Task: estimate the HSE06 on r²SCAN geometries result for a Ga atom (neighbours O at 1.89, 1.92, 1.97, 1.99 and 2.25 Å; nearest metal Ga at 2.76 Å; 1.4 Å from the defect) at an O vacancy with one H 3.3 Å away (charge 0; as H on metal; the missing O was bonded to 3 Ga; the metals nearest to the vacant site are Ga at 1.4 Å, Ga at 1.8 Å, Ga at 2.2 Å, Ga at 3.2 Å and Ga at 3.6 Å) in amorphous In-Ga oxide (In:Ga = 1:5) (remark: a learned potential made the glass; this form is never the stable one in HSE06).
Answer: s contribution to the local spin moment in the PAW sphere 0.023 electrons, p-projected spin density integrated over the atomic PAW sphere 0.037 electrons and on-site d spin population (PAW sphere) 0.018 electrons

Task: estimate the optB88-vdW//rev-vdW-DF2 result for Al(CH3)3 on the Al-terminated (100) surface of RuAl precovered with 5.6 Cl/nm² (1.07 nm² of surface per periodic cell) (remark: the same calculation in rev-vdW-DF2 missed its lab check on clean surfaces; the search may have missed a lower arrangement of the layer).
Answer: adsorption energy E_ads (negative = bound) -1.74 eV and coverage-induced change in adsorption energy from the clean surface (positive if weaker) -0.27 eV

Task: estimate the r2SCAN result for oxygen vacancy (V_O) in the vicinity of the Al2O3/In0.5Ga0.5As(110) interface (0.8 Å into the amorphous Al2O3 from interface 2, the lower (110) face of In0.5Ga0.5As against Al2O3, at a site bonded to 2 Al + 1 Ga) (remark: one site in one model; includes a wider rearrangement of the stack; not converged with the cell's size; the same calculation in HSE06 missed its lab check).
Answer: effective correlation energy U (negative for negative-U behavior), charge state -1 0.49 eV

Q: What does HSE06 give for an aluminum dopant on a hafnium site neighboring an aluminum dopant on a hafnium site in baddeleyite-type hafnium oxide (spin-polarized, total moment 1 μB at charge state +1 and 0 μB at charge state 0) (remark: the same atoms are lower as another defect; from an extrapolated curve; such values missed their lab check)?
A: The reorganization energy in charge state +1, from the optimized geometry of charge state 0 is 1.29 eV and the S (q = +1, from the q = 0 geometry) is 39.

Q: What does r2SCAN give for the 13 O atoms (those within 4 Å of the defect) at interstitial H (charge -1; as H on metal; nearest metals Ga at 1.5 Å, Ga at 2.8 Å, Ga at 3.0 Å, Ga at 3.3 Å and In at 3.4 Å) in non-crystalline In-Ga oxide of metal composition In:Ga = 1:2 (remark: not checked against measurements; a learned potential made the glass; usually not the lowest form at this charge; without the cell's charged background, about 0.2 eV higher per unit of positive charge)?
A: The mean initial-state ΔE_B(O 1s) relative to the same atoms with no defect is -0.07 eV.

Task: estimate the PBE0-D3(BJ)/SMD//B3LYP-D4 result for Si-N cleavage by F⁻(aq) + NH4⁺(aq) in Si(NH2)(OH)2-NHSiH3 (SiN cluster model) (3 more waters included explicitly, 1 mol dm⁻³ etchant with its components already associated, proceeds associatively) (remark: this method missed its lab check; probably overstates the barrier, as another protonated group would leave first; ωB97M-V's Si-N barriers are far below those from measured etch rates).
Answer: Gibbs energy of activation at 25 °C taken as the largest increase from the reactants or any preceding minimum on or off the reaction path 53.0 kJ/mol and log10 of the pseudo-first-order Eyring rate constant per bond in s⁻¹ at 25 °C and 1 mol/L preassociated etchant 3.5

Q: What does LDA on r²SCAN+rVV10 geometries give for a free-standing (111) film of 6 cation layers cut from monoclinic (P21/c) ZrO2 (bare, doped with 1 Si for Zr per 49 Å² cell, dopants in the second cation layer) (remark: not checked against measurements)?
A: The Si solution energy E_sol (α-cristobalite as source, monoclinic ZrO2 as by-product) is 1.314 eV per Si and the change in the vacuum level difference across the slab relative to the undoped slab (surface closer to the dopants minus surface farther away) is -0.03 eV.

Q: What does r²SCAN with semicore states give for the 78 O atoms in non-crystalline In-Zn oxide of metal composition In:Zn = 1:5 (pristine structure from quench run 5) (remark: such values missed their lab check; a learned potential made the glass)?
A: The all-site mean magnitude of C_Q (e²qQ/h) for ¹⁷O is 2.35 MHz, the site-averaged magnitude of the ¹⁷O NMR quadrupolar coupling C_Q (6 sites with 3 metal atoms in the first coordination shell) is 3.49 MHz, the site-averaged magnitude of the ¹⁷O NMR quadrupolar coupling C_Q (65 sites with 4 metal atoms in the first coordination shell) is 2.32 MHz and the site-averaged magnitude of the ¹⁷O NMR quadrupolar coupling C_Q (7 sites with 5 metal atoms in the first coordination shell) is 1.61 MHz.

Q: What does harmonic transition-state theory on optB88-vdW//rev-vdW-DF2 give for breakdown of Mo(CO)6* into Mo(CO)5* and CO* on an Mo(321) surface carrying a preadsorbed H layer of 10.8 atoms per nm² (1.67 nm² of surface per periodic cell) (remark: the same calculation in rev-vdW-DF2 missed its lab check on clean surfaces' barriers; it may split as it lands; the saddle has no imaginary mode on a rigid slab; may be too fast, as any rise to the separated fragments isn't counted)?
A: The log10 of the forward rate coefficient in s⁻¹ at 200 °C is 11.9, the log10 of the forward rate coefficient in s⁻¹ at 300 °C is 12.0 and the log10 of the forward rate coefficient in s⁻¹ at 400 °C is 12.1.

Task: estimate the RPBE on r²SCAN geometries result for beryllium impurity atoms dissolved in purple plague (AuAl2) in Fm-3m (rich limits from the elemental reference phases or the onset of spontaneous vacancy formation, neglecting secondary compound phases) (remark: the same calculation in r2SCAN missed its lab check).
Answer: Q (V_Al mechanism, equilibrium, Au-rich, from the most stable site) 1.83 eV and activation energy for Al-vacancy-mediated diffusion at equilibrium under Al-rich conditions, referenced to the most stable site 2.92 eV

Q: What does rev-vdW-DF2 give for the band of the N-H stretch of weakly hydrogen-bonded NH bonded to two Si (one mode per cell) at the reacting site after the step N-H* + Ru(EtCp)(dmpd) → N-Ru(EtCp)* + Hdmpd (dmpd = 2,4-dimethylpentadienyl) on β-Si3N4(0001) (NH2: 6.0 nm⁻², NH: 6.0 nm⁻²) (cell covering 1.5 square nanometres) (remark: the product may have lower forms)?
A: The average length of the stretching bonds is 1.032 Å.

Q: What does ωB97M-V//ωB97X-D3(BJ) give for the formation of Nb(CH2)(CH3)2Cl2 and H2 from Nb(CH3)3Cl2 and a free H atom via gas-phase abstraction (remark: this method missed its lab check on transition metals' reaction enthalpies; a species has a lower, rearranged form)?
A: The H(products) − H(reactants) at 298 K is -26.0 kJ/mol, the free enthalpy of reaction Δ_rG at 100 °C and 1 bar is -37.2 kJ/mol, the free enthalpy of reaction Δ_rG at 200 °C and 1 bar is -40.7 kJ/mol, the free enthalpy of reaction Δ_rG at 300 °C and 1 bar is -44.3 kJ/mol and the free enthalpy of reaction Δ_rG at 400 °C and 1 bar is -48.0 kJ/mol.

Q: What does optB88-vdW//rev-vdW-DF2 give for the elementary step HCOOH* → HCO* + OH* on the Ru(10-15) surface precovered by cyclohexa-1,3-diene (1.2 per nm²) (1.69 nm² cell, chd: 1,3-cyclohexadiene) (remark: the same calculation in rev-vdW-DF2 missed its lab check on clean surfaces' barriers; the clean surface's cell may differ in width)?
A: The change in apparent activation energy relative to the clean surface, both measured from the gas phase is 0.15 eV.

Task: estimate the HSE06 result for S on As's site next to Zn on Ga's site in CuAu-I ordered InGaAs2 in P-4m2 (an ordered alloy, in its lowest form at each charge) (remark: not checked against measurements).
Answer: Ω_rel at q = 0 -4.3 Å³, slope of the defect formation energy versus biaxial strain in the (001) plane (tensile positive) for charge state 0 9 meV/%, minimum strain derivative of the defect formation energy over orientations, uniaxial tension along [100] of the tetragonal cell, charge state 0 0 meV/% and max ∂E_form/∂ε for uniaxial stress along tetragonal [100], tension positive, maximum taken over orientations, charge state q = 0 9 meV/%

Q: What does r²SCAN+rVV10 give for the reaction WCl4* → WCl3* + Cl* (further dissociation; following WCl5 → WCl4* + Cl*; the grafted W is bonded to four Co of the surface) on pristine Co(0001) surface (cell cross-section 0.84 nm² parallel to the surface) (remark: not checked against measurements)?
A: The activation energy is 0.30 eV and the reverse activation energy from an intermediate is 0.42 eV.

Q: What does r²SCAN+rVV10 give for an F atom (in F5Mo; bonded to Mo, and to 2 La of the surface; F-Mo 2.07 Å, F-surface La 2.70 to 2.71 Å) of reacted MoF6 (split into F5MoO (with O from the slab, on La) and F (on La)) on bare hexagonal La2O3(0001) (coverage 0.83 per nm²) (remark: other products may be lower)?
A: The height above the topmost non-hydrogen atom of the adsorbate-free surface is 1.1 Å.

Task: estimate the r2SCAN result for an O atom (bonded to 4 Zn; 3.18 Å from the defect) at interstitial H (charge +1; as a hydroxyl; nearest metals Zn at 2.3 Å, Zn at 2.5 Å, Zn at 2.5 Å, Zn at 2.6 Å and Zn at 2.7 Å) in non-crystalline Ga-Zn oxide of metal composition Ga:Zn = 1:5 (remark: such values missed their lab check; a learned potential made the glass).
Answer: nuclear quadrupole coupling constant C_Q of ¹⁷O 2.23 MHz and EFG tensor asymmetry 0.47

Task: estimate the r²SCAN+rVV10 result for ferroelectric orthorhombic (Pca2_1) HfO2(001) sandwiched between CoAl(110) electrodes under short-circuit conditions (single-domain slab with 8 cation planes, CoAl in the CsCl structure strained to fit it, atomically abrupt interfaces, polarization measured from the cubic fluorite structure) (remark: this method missed its lab check; the electrode is strained by up to 7.3%; includes any change in the interface's bonding).
Answer: ferroelectric modulation of the electron barrier height (polarisation away from minus towards the electrode) -1.28 eV and effective screening length of the electrodes -0.083 Å

Q: What does PW6B95-D3(BJ)//ωB97X-D3(BJ) give for the gas-phase oxidative addition Rh(hfac)(CO)2 + HI → RhH(hfac)I(CO)2 (hfac: hexafluoroacetylacetonate) (remark: the same calculation in ωB97M-V missed its lab check on transition metals' reaction enthalpies)?
A: The H(products) − H(reactants) at 298 K is -9.5 kJ/mol.

Task: estimate the HSE06-D3(BJ)//r²SCAN+rVV10 with a ωB97M-V cluster correction result for the etch step (*Ge)2Ge(OH)2 + HF(g) → (*Ge)GeF(OH)2 + *GeH (HF breaking the Ge-Ge back bond; once the site has reacted with 1 H2O) on H-covered Ge(111) with one adatom bound to each topmost Ge (computational cell spanning 1.25 nm² in the surface plane) (remark: not checked against measurements).
Answer: initial-state adsorption energy E_ad (negative for binding) -0.56 eV and relative energy of the product (separated reactants = 0) -0.14 eV

Q: What does r²SCAN+rVV10 give for monoclinic (P21/c) Hf0.5Zr0.5O2 with Se on 6.25% of the anion sites (stress-free, one quasi-random Hf16Zr16O60Se4 cell) (remark: not checked against measurements)?
A: The pseudocubic lattice parameter, shortest axis is 5.206 Å, the middle pseudocubic lattice parameter is 5.244 Å and the largest pseudocubic lattice parameter is 5.295 Å.

Task: estimate the r²SCAN ΔSCF on HSE06 geometries result for an O atom (bonded to 1 O at 1.46 Å, 1 Zn at 2.13 Å, 1 Ga at 2.25 Å and 1 In at 2.35 Å; bonded to the added O; 3.3 Å into the amorphous InGaZnO4 from the interface) at interstitial O (charge 0; 3.2 Å into the amorphous InGaZnO4 from the interface) in a stack of a-SiO2-coated a-InGaZnO4 (remark: atoms' shifts narrowly missed their lab check; one small model of the interface; includes a wider rearrangement of the stack).
Answer: ΔE_B(O 1s) referenced to the average line position inside the a-InGaZnO4 layer without the defect 1.59 eV

Task: estimate the LAK on r²SCAN geometries result for an In atom (neighbours O at 2.10, 2.15, 2.26 and 2.49 Å; H at 2.44 Å; nearest metal Zn at 2.72 Å; 2.27 Å from the defect) with the most spin in its sphere at an O vacancy holding one H (charge 0; as H on metal; the missing O was bonded to 1 In, 1 Ga and 1 Zn; nearest metals Ga at 1.7 Å, Zn at 2.2 Å, In at 2.3 Å, Ga at 2.8 Å and Ga at 3.3 Å) in low-density amorphous InGaZnO4 (5.53 g/cm³) (remark: a learned potential made the glass; it may ionize in a larger cell; this form is never the stable one in HSE06).
Answer: s contribution to the local spin moment in the PAW sphere 0.228 electrons, p-projected spin density integrated over the atomic PAW sphere 0.063 electrons and on-site d spin population (PAW sphere) -0.005 electrons

Q: What does r2SCAN give for Be replacing Ga at the As-core Frank partial of vacancy type in gallium arsenide (GaAs) in F-43m (1/3⟨111⟩ partial dislocation, line along ⟨110⟩, fault in the (111) plane, core configuration of lowest energy found, periodic images of the defect 16.0 Å apart along the line)?
A: The shortest interatomic distance from Be in the bulk crystal (charge state -1) is 2.29 Å and the net charge on the beryllium atom from Löwdin population analysis, for the bulk defect with total charge -1 is 1.36 e.